Calculated properties

Formula & Space group & Method & Electrons per atom (filled shells, Al 3p) & Band centre from the Fermi level (filled shells, Al 3p) [eV] & Electrons per atom (filled shells, Si 3p) & Band centre from the Fermi level (filled shells, Si 3p) [eV] \\
\hline
EuAu2AlSi & P4/nmm & r2SCAN & 2.3 & -3.26 & 3.0 & -3.49 \\